Within DFT-PBE, the Cu_Mn defect in CsMn2P2 (I4/mmm, no. 139) (25% Cu-doped) (remark: doubtful) is found to have an electronic density of states near the Fermi level (within about 0.4 eV) of 0.583 states/eV per atom, a near-E_F spin polarization of -14.85 %, a total spin magnetic moment of the cell of 2.402 Bohr magnetons and a largest local magnetic moment (spin contribution) of 2.210 Bohr magnetons.